rev-vdW-DF2 run on reaction dmap* → CH3N(CH3)CH2C(CH3)O* + H* on Al/Ni-terminated NiAl(110) precovered with 6.4 O per nm², 0.94 nm² cell, dmap: 1-dimethylamino-2-propoxide (remark: this method missed its lab check on clean surfaces' barriers; the surface itself rearranges; the layer rearranges into a higher form than its reference, and a lower one may exist; the barrier may be too high, as the path starts above the reactants' lowest state; the search may have missed a lower arrangement of the layer) finished: reverse activation barrier from the separately adsorbed products = 0.68 eV
rev-vdW-DF2 run on dissociation of SiH₄* into SiH₃* and H* on the Si-terminated (112) surface of tetragonal WSi₂ precovered with 7.2 Si/nm², lateral cell area: 1.24 nm² (remark: this method missed its lab check on clean surfaces' barriers; the surface itself rearranges; an adsorbed state may be short-lived) finished: reverse activation barrier from the separately adsorbed products = 1.53 eV
r2SCAN+rVV10//rev-vdW-DF2 run on elementary step *Si₃H₈ → *SiH₃SiH₂SiH₂ + *H on Si-terminated C54-TiSi₂(111) in the presence of 1.7 preadsorbed C₆H₆ per nm², lateral cell area: 1.82 nm² (remark: the same calculation in rev-vdW-DF2 missed its lab check on clean surfaces' barriers; an adsorbed state may be short-lived; the saddle is mainly another motion than the bond's breaking) finished: reverse activation barrier from the separately adsorbed products = 0.46 eV
RPBE//rev-vdW-DF2 run on SiH₄* → SiH₃* + H* on Br-precovered, Si-terminated tetragonal MoSi₂(112) (6.5 Br/nm²), lateral cell area: 1.24 nm² (remark: the surface itself rearranges; the layer rearranges into a higher form than its reference, and a lower one may exist; the layer has a lower arrangement that the search missed) finished: reverse activation barrier from the separately adsorbed products = 0.61 eV
RPBE//rev-vdW-DF2 run on IrH(PF₃)₄* → IrH(PF₃)₃* + PF₃* on Ir(111) precovered with 5.0 P atoms/nm², lateral cell area: 1.61 nm² (remark: the surface itself rearranges; the layer rearranges into a higher form than its reference, and a lower one may exist) finished: reverse activation barrier from the separately adsorbed products = 2.08 eV
rev-vdW-DF2 run on reaction Si3H8* → SiH3SiH2* + SiH3* on Ni-terminated δ-Ni2Si(100) (axes b < a < c) precovered with 5.7 CO per nm², lateral cell area: 1.05 nm² (remark: this method missed its lab check on clean surfaces' barriers; the layer rearranges into a higher form than its reference, and a lower one may exist; the barrier may be too high, as the path starts above the reactants' lowest state) finished: reverse activation barrier from the separately adsorbed products = 2.23 eV
r2SCAN+rVV10//rev-vdW-DF2 run on elementary step Rh(CH₂CHCH₂)(CO)* → Rh(CO)* + CH₂CHCH₂* on RhAl(110) (Al/Rh termination) precovered with 4.9 AlCl per nm², lateral cell area: 1.01 nm² (remark: the same calculation in rev-vdW-DF2 missed its lab check on clean surfaces' barriers) finished: reverse activation barrier from the separately adsorbed products = 1.10 eV, E_TS(covered) − E_TS(clean), both relative to the gas phase = -0.69 eV
rev-vdW-DF2 run on HCl* → Cl* + H* step on Al-terminated RuAl(100) carrying a preadsorbed chlorine density of 5.6 per nm², lateral cell area: 1.07 nm² (remark: this method missed its lab check on clean surfaces' barriers; the search may have missed a lower arrangement of the layer) finished: reverse activation barrier from the separately adsorbed products = 1.41 eV
RPBE//rev-vdW-DF2 run on splitting of surface-bound CH₃CH₂OH into surface-bound CH₃CH₂O and H on the rhodium (111) surface already carrying 1.9 ethylcyclopentadienyl ligands per square nanometer, lateral cell area: 1.57 nm² finished: reverse activation barrier from the separately adsorbed products = 1.03 eV
optB88-vdW//rev-vdW-DF2 run on AlH(CH₃)₂* dissociation to AlH(CH₃)* and CH₃* on Al–Ir-terminated IrAl(110) with an adlayer of 3.9 Al atoms nm⁻², lateral cell area: 1.02 nm² (remark: the same calculation in rev-vdW-DF2 missed its lab check on clean surfaces' barriers; an adsorbed state may be short-lived; the saddle is mainly another motion than the bond's breaking) finished: reverse activation barrier from the separately adsorbed products = 1.86 eV
RPBE//rev-vdW-DF2 run on the reaction Si2H6* → SiH3SiH2* + H* on Co/Si-terminated CoSi(100) precovered with 3.2 Me-amd per nm², 1.56 nm² cell, Me-amd: N,N'-dimethylacetamidinate (remark: the layer rearranges into a lower form than its reference; the layer has a lower arrangement that the search missed) finished: reverse activation barrier from the separately adsorbed products = 0.65 eV
rev-vdW-DF2 run on SiH₂I₂* → SiH₂I* + I* over Si-terminated TaSi₂(101̄2) in the presence of 7.9 CH₃ per nm², lateral cell area: 1.53 nm² (remark: this method missed its lab check on clean surfaces' barriers; the surface itself rearranges; an adsorbed state may be short-lived; the layer rearranges into a higher form than its reference, and a lower one may exist; the layer has a lower arrangement that the search missed; a lower path, on which other bonds change too, may exist; the barrier may be too low, as DFT didn't follow the whole path) finished: reverse activation barrier from the separately adsorbed products = 2.60 eV
r2SCAN+rVV10//rev-vdW-DF2 run on elementary step Si₂H₆* → 2 SiH₃* on a NiSi(111) slab exposing both Ni and Si and precovered with 8.6 CO/nm², lateral cell area: 1.16 nm² (remark: the same calculation in rev-vdW-DF2 missed its lab check on clean surfaces' barriers; the surface itself rearranges; the layer rearranges into a higher form than its reference, and a lower one may exist; the saddle has no imaginary mode on a rigid slab; DFT didn't follow the whole path) finished: reverse activation barrier from the separately adsorbed products = 2.36 eV
optB88-vdW//rev-vdW-DF2 run on the reaction H2* + I* → HI* + H* on Al-terminated Al3Ta(110) precovered with 6.5 I per nm², 1.4 nm² cell (remark: the same calculation in rev-vdW-DF2 missed its lab check on clean surfaces' barriers; the surface itself rearranges; the layer rearranges into a lower form than its reference; the layer has a lower arrangement that the search missed; the layer rearranges into a higher form than its reference, and a lower one may exist; only an estimate, as no saddle converged) finished: reverse activation barrier from the separately adsorbed products = 1.15 eV
rev-vdW-DF2 run on SiH₃Cl* → SiH₃* + Cl* on a RuSi(110) slab (CsCl type, Ru/Si-terminated) with a preadsorbed Cl coverage of 7.2 nm⁻², lateral cell area: 0.97 nm² (remark: this method missed its lab check on clean surfaces' barriers; the saddle has no imaginary mode on a rigid slab; the surface itself rearranges; the layer rearranges into a higher form than its reference, and a lower one may exist) finished: reverse activation barrier from the separately adsorbed products = 0.53 eV, E_TS relative to the gas-phase reactant = 0.08 eV, E_TS(covered) − E_TS(clean), both relative to the gas phase = 0.96 eV
r2SCAN+rVV10//rev-vdW-DF2 run on SiH₂I₂(a) → SiH₂I(a) + I(a) on Si-terminated NiSi₂(111) predosed to a coverage of 7.8 Cl atoms/nm², lateral cell area: 1.15 nm² (remark: the same calculation in rev-vdW-DF2 missed its lab check on clean surfaces' barriers; the surface itself rearranges; the layer rearranges into a higher form than its reference, and a lower one may exist; the barrier may be too high, as the path starts above the reactants' lowest state) finished: reverse activation barrier from the separately adsorbed products = 1.03 eV
r2SCAN+rVV10//rev-vdW-DF2 run on the reaction CO2* → CO* + O* on Mo(321) precovered with 9.0 CO per nm², 1.11 nm² cell (remark: the same calculation in rev-vdW-DF2 missed its lab check on clean surfaces' barriers; the surface itself rearranges; the layer rearranges into a lower form than its reference; the layer rearranges into a higher form than its reference, and a lower one may exist; the layer has a lower arrangement that the search missed; the barrier may be far too high, as the path may not begin at the reactant's lowest pose; the search may have missed a lower arrangement of the layer) finished: reverse activation barrier from the separately adsorbed products = 1.40 eV
RPBE//rev-vdW-DF2 run on surface reaction MoBr₄* + Si* ⟶ MoBr₃* + SiBr* over Si-terminated Mo₃Si(110) with 17.7 nm⁻² of preadsorbed Si, lateral cell area: 1.35 nm² (remark: the surface itself rearranges; an adsorbed state may be short-lived; the barrier may be too high, as the path starts above the reactants' lowest state; the search may have missed a lower arrangement of the layer; a lower path, on which other bonds change too, may exist; the barrier may be too low, as DFT didn't follow the whole path; DFT didn't follow the whole path) finished: reverse activation barrier from the separately adsorbed products = 2.92 eV
optB88-vdW//rev-vdW-DF2 run on SiH₃CH₃(a) → SiH₂CH₃(a) + H(a) on Si-terminated NbSi₂(101̄2) predosed to a coverage of 5.2 I atoms/nm², lateral cell area: 1.53 nm² (remark: the same calculation in rev-vdW-DF2 missed its lab check on clean surfaces' barriers; the layer rearranges into a higher form than its reference, and a lower one may exist; the surface itself rearranges) finished: reverse activation barrier from the separately adsorbed products = 0.49 eV